Computed values

- V8Rh (I4/mmm): r2SCAN+SOC near-Fermi-level density of states (DOS, window half-width ≈ 0.2 eV) 1.115 states/eV per atom
- Cu2Te2S (C2/m), biaxially strained by +3% in the (001) plane: r2SCAN lattice parameter a 17.23 angstrom, b-axis length 4.071 angstrom, cell length c 6.571 angstrom, crystal density 5.986 g/cm3, mean nearest-neighbor separation 2.407 angstrom, shortest bond length from S to its first coordination sphere 2.299 angstrom